When FeCoB2 in Pmn21 is calculated with r²SCAN+rVV10 (remark: doubtful: it includes the strain energy of another functional's geometry), the E_form is -0.26 eV/atom.